First-principles data

monoclinic HfO2 (P21/c), interstitial F, net spin 1 μB at charge 0 and 0 μB at charge -1, in a metastable form at charge -1 by HSE06 (remark: the host also self-traps holes; from an extrapolated curve; such barriers missed their lab check, and real ones can be far lower) -> ΔE_b for hole capture, q = -1 (classical, from potential energy curves along the configuration coordinate) 0.01 eV
alpha-cristobalite SiO2 (101) surface, single silanol coverage 4.9 /nm², reaction O-SiMe3* + NH3 → O-H* + SiMe3(NH2) (inhibitor's displacement; following O-H* + SiMe3(NMe2) → O-SiMe3* + HNMe2; the grafted Si is bonded to one O of the surface), surface supercell of 1.63 nm² by ωB97M-V//r²SCAN+rVV10 (remark: not checked against measurements; a higher saddle may lie on the way) -> transition-state energy relative to the adsorbed state 1.69 eV, transition-state energy relative to the separated reactants 1.04 eV, reverse reaction barrier relative to the adsorbed product state 0.78 eV, overall kinetic barrier for reaction and desorption (largest cumulative climb between any state and a later one) 1.72 eV
rhombohedral ZnInGaO4 (indium gallium zinc oxide) (R3m), substitutional Na on the Zn site, at the chemical-potential limit giving the lowest formation energy, Δμ(Na) = -2.34 eV, Δμ(Zn) = -2.18 eV (elemental references) by r²SCAN with HSE06 band edges + a polaron self-interaction correction (remark: not checked against measurements) -> formation energy at the VBM for charge state 0 2.39 eV
reaction Ru(chd)(CO)3* → Ru(cyclo[CH2CHCHCHCHCH])(CO)3* + H* on Ru(10-11), chd: 1,3-cyclohexadiene by harmonic transition-state theory on optB88-vdW//rev-vdW-DF2 (remark: the same calculation in rev-vdW-DF2 missed its lab check on barriers) -> log10 of the forward rate coefficient in s⁻¹ at 200 °C 10.3, log10 of the forward rate coefficient in s⁻¹ at 300 °C 10.8, log10 of the forward rate coefficient in s⁻¹ at 400 °C 11.1, log10 of the reverse rate constant in s⁻¹ at 300 °C, per site at unit coverages 5.9, log₁₀ of the surface reaction probability per collision from the gas phase at 300 °C 0.0
c-silicon, interstitial C atom paired with substitutional Sb, charge +1, Cs symmetry, local vibrational mode: the highest of 3 by r²SCAN -> harmonic wavenumber 986 1/cm, harmonic frequency calculated in the 64-atom host supercell with one k-point 1006 1/cm, harmonic frequency with ¹³C substituted for ¹²C at the defect C atom 955 1/cm, harmonic vibrational frequency with silicon-30 substituted for silicon-28 at a site 1.77 Å from the defect's carbon atom 983 1/cm